First-principles data

CuAsPCl (P3m1) was studied in DFT-LDA (remark: doubtful: the gap is so narrow that the bands may be inverted), where its hole conductivity effective mass (directional harmonic mean) equals 0.583 mₑ.

Within DFT-LDA, WMoSe2Te2 (P-6m2) (-0.75% biaxial strain in the (0001) plane) is found to have a hole conductivity effective mass (directional harmonic mean) of 0.536 mₑ.